Crystal, Symmetry, Case, Method, Remark, Defect formation energy [eV]
Ti10AuSb5, C2, "neutral Sb vacancy (next to 10 Ti), 32-atom cell, from the pure elements", HSE06, doubtful: it includes the strain energy of another functional's geometry, 4.50
SrCaNI, R3m, "neutral Ca interstitial, 28-atom cell, from the pure elements", r²SCAN, -, 4.31
ScNbPd6, P4/mmm, "neutral Nb-on-Sc antisite, 32-atom cell, from the pure elements", r²SCAN, -, 2.98
CaMg₂Pt intermetallic, Pnma, "neutral Ca-site vacancy (V_Ca), 32-atom cell, from the pure elements", mBEEF, doubtful: it includes the strain energy of another functional's geometry, 2.20
Ga₈S₄SeTe₃, P1, "neutral S-on-Te antisite (S_Te) (site 3 of 3), 32-atom cell, from the pure elements", HSE06+D3(BJ), doubtful: it includes the strain energy of another functional's geometry, -0.58
Cl₂H₄MnO₂, C2/m, "neutral interstitial Cu atom (Cuᵢ), 36-atom cell, from the pure elements", PBEsol, not the ground state, 2.80
In₇NP₆, Imm2, "neutral In-site vacancy (V_In) (site 4 of 4), 28-atom cell, from the pure elements", PBEsol, -, 3.87
NbMoPt₂Al₄ intermetallic, Pmm2, "neutral Mo-site vacancy (V_Mo), 32-atom cell, from the pure elements", r²SCAN, -, -0.44
HgSTe₃Zn₃, P3m1, "neutral Hg-on-S antisite (Hg_S), 32-atom cell, from the pure elements", HSE06, doubtful: it includes the strain energy of another functional's geometry, 3.47
TaWS4, P-6m2, "neutral S vacancy (next to 3 W), 24-atom cell, from the pure elements", rev-vdW-DF2, -, 3.73
Sr₃La₃Si₄ (strontium lanthanum silicide), C2, "neutral Sr-site vacancy (V_Sr) (12-fold site), 30-atom cell, from the pure elements", MACE-MPA-0 (machine-learned potential), -, 1.05
Rb2CaMgBi2, P-4m2, "neutral Ca-on-Mg antisite, 24-atom cell, from the pure elements", SevenNet-0 (machine-learned potential), -, -0.52
Nb₂Pd₉Bi intermetallic, P4/mmm, "neutral Pd-site vacancy (V_Pd) (site 1 of 4), 24-atom cell, from the pure elements", r²SCAN+rVV10, -, 0.71
Zr4O, R-3, "neutral Zr interstitial, 30-atom cell, Zr-rich", PBEsol, -, 2.84
LiSr4B3N6, Im-3m, "neutral B vacancy, 28-atom cell, from the pure elements", PBEsol, -, 4.47
In₃NP₂, Cm, "neutral In-site vacancy (V_In) (site 4 of 6), 36-atom cell, from the pure elements", SevenNet-0 (machine-learned potential), -, 1.21
SrScSb (strontium scandium antimonide), P4/nmm, "neutral Sr interstitial (Srᵢ), 24-atom cell, from the pure elements", SevenNet-l3i5 (machine-learned potential), -, 3.00
HfPtAl, P-62c, "neutral Al vacancy, 36-atom cell, from the pure elements", r²SCAN, -, 2.76
Ca2LaAlN, P4/mmm, "neutral La-on-Ca antisite, 30-atom cell, from the pure elements", r²SCAN, -, -0.75
Ga₅P₄Sb, Cm, "neutral Ga-site vacancy (V_Ga) (site 5 of 5), 30-atom cell, from the pure elements", MACE-MPA-0 (machine-learned potential), -, 2.52
CuI₂O₆, P2₁/m, "neutral Cu interstitial (Cuᵢ), 36-atom cell, from the pure elements", rVV10, -, 0.25
AuInSb (gold indium antimonide), F-43m, "neutral In-on-Au antisite (In_Au), 48-atom cell, from the pure elements", PET-OMat-S (machine-learned potential), -, 0.46
MgLaZn₂In intermetallic, I-4m2, "neutral La-on-In antisite (La_In), 25-atom cell, from the pure elements", PBEsol, -, 1.76
Hf₃Cu₂Zn₃ intermetallic, P-62m, "neutral Cu-on-Zn antisite (Cu_Zn), 24-atom cell, from the pure elements", PBEsol, -, 0.23